Calculated properties

According to r²SCAN, orthorhombic MgB4 (space group Pnma, orthorhombic) has a density of 2.53 g/cm3, a decomposition energy (negative if stable) of -5 meV/atom and an energy of cohesion of 5.45 eV/atom. In experiments on it, the density is 2.495 g/cm³ (pycnometry).
At the r²SCAN level, monoclinic BaSrMg4BiAs3 (space group C2/m, monoclinic) shows a density of 4.51 g/cm3, a decomposition energy (negative if stable) of 40 meV/atom and an energy of cohesion of 3.19 eV/atom.